First-principles data

Within optB86b-vdW, Si substituting for N (6-fold site) in ZnHfN2 (P3m1) (1 in 18) (remark: doubtful: it includes the strain energy of another functional's geometry) is found to have a substitution energy of 4.61 eV.
A neutral calcium-on-platinum antisite (Ca_Pt) in CaPtRuSi2 (I-4m2) (25-atom simulation cell) was studied in r2SCAN meta-GGA, where its mean outward relaxation of the nearest neighbours around the defect equals 0.204 Å and its largest displacement magnitude among host-lattice atoms equals 0.204 Å.
Mg4PbPd6Sn (C2/m) was studied in HSE06 hybrid DFT, where its ΔH_f equals -0.79 eV atom⁻¹.
Within DFT-LDA, silver-site cadmium (Cd_Ag) in AgCNS (Pnnm) (site fraction 1/8) (remark: doubtful: it includes the strain energy of another functional's geometry) is found to have a substitution energy of 1.04 eV.